Simulation summary

Crystal  System  Theory  Remark  Highest Hirshfeld spin population on one Cl atom  Hirshfeld spin population on the diisopropylamido ligand
gaseous BCl2(NiPr2)⁻  doublet, anion of: dichloro(diisopropylamino)borane  ωB97X-D3(BJ)  the ion is at best metastable  0.11  0.18